DFT results

PBEsol gives potassium trithiotellurite (space group Cc, monoclinic) (constrained to the Ag₂TeS₃ lattice) a mean distance to the nearest neighbour of 2.518 Å and a mean distance from the K site to its 4 nearest neighbours of 2.787 Å. PBEsol predicts that YScZn₆ (space group P4/mmm, tetragonal) has a bulk modulus of 86 GPa. HSE06+BSE gives M-yttrium orthotantalate (space group C2/c, monoclinic) (+3% strain along the [100] axis, no transverse cell relaxation) a binding energy of the lowest direct exciton of 0.859 eV, an energy of the lowest bright exciton of 5.417 eV and a refractive index at 589 nm with excitons of 2.147. r2SCAN gives GaAl₃N₄ (space group P-43m, cubic) (-0.75% isotropic strain within the (111) plane) a volume of 10.5 Å³ per atom.